Simulation summary

At the r2SCAN+rVV10 level, ordered HgTe0.75Se0.25 (I-42m, No. 121) shows a density of 7.89 g/cm³, an energy above competing phases of 11 meV/atom, a cohesive energy of 1.82 eV/atom and a states at Fermi level of 0.01 per eV per atom.
According to r2SCAN+rVV10, Sr2WO5 (Pnma) has a density of 6.76 g/cm³, an energy above competing phases of 15 meV/atom and a cohesive energy of 6.33 eV/atom.
According to r2SCAN, NaLuS2 (R-3m, No. 166) has a density of 5.04 g/cm³, an energy above competing phases of -175 meV/atom and a cohesive energy of 4.93 eV/atom.
According to r2SCAN, Fe3Al13 (R3c) has a density of 3.77 g/cm³, an energy above competing phases of 15 meV/atom, a cohesive energy of 3.95 eV/atom and a states at Fermi level of 0.42 per eV per atom.
At the r2SCAN level, MgGaAl (Pnma, No. 62) shows a density of 3.66 g/cm³, an energy above competing phases of -4 meV/atom, a cohesive energy of 2.83 eV/atom and a states at Fermi level of 0.28 per eV per atom.
At the r2SCAN level, LiNdTi2O6 (Pmc21) shows a density of 5.07 g/cm³ and an energy above competing phases of 13 meV/atom.
At the r2SCAN level, Al5Se8 (F-43m) shows a density of 4.47 g/cm³, an energy above competing phases of 84 meV/atom, a cohesive energy of 3.82 eV/atom and a states at Fermi level of 0.61 per eV per atom.
At the r2SCAN+U level, CeAgP4O12 (P21/c) shows a density of 3.87 g/cm³ and an energy above competing phases of -14 meV/atom.
According to r2SCAN, L21 Cu2ZrAl has a density of 6.82 g/cm³, an energy above competing phases of 7 meV/atom, a cohesive energy of 4.66 eV/atom and a states at Fermi level of 0.30 per eV per atom.
According to r2SCAN, ScMoO4 (P-1, No. 2) (spin-restricted) has a density of 4.95 g/cm³ and a cohesive energy of 6.31 eV/atom.
According to r2SCAN, Hf3NiN (Cmcm) has a density of 13.06 g/cm³, an energy above competing phases of -42 meV/atom, a cohesive energy of 6.79 eV/atom and a states at Fermi level of 0.41 per eV per atom.
According to r2SCAN, ZnBeS2 (R3m) has a density of 3.38 g/cm³, an energy above competing phases of 50 meV/atom and a cohesive energy of 3.83 eV/atom.